Computed values

Q: What does HSE06 on r2SCAN geometries give for a Ga atom (bonded to 4 O at 1.81 to 1.89 Å) (the lower in coupling of 2 such) in amorphous Ga-Zn-O with Ga:Zn = 1:1 (undefected host, quenched structure no. 6) (remark: such values missed their lab check; a learned potential made the glass)?
A: The NQCC C_Q for Ga-71 is -21.6 MHz.

Q: What does HSE06 on r2SCAN geometries give for a Ga atom (bonded to 5 O at 1.85 to 1.99 Å) (the lower in coupling of 2 such) in amorphous Ga-Zn oxide (Ga:Zn = 5:1) (defect-free, quenched sample 6) (remark: such values missed their lab check; a learned potential made the glass)?
A: The NQCC C_Q for Ga-71 is 8.0 MHz.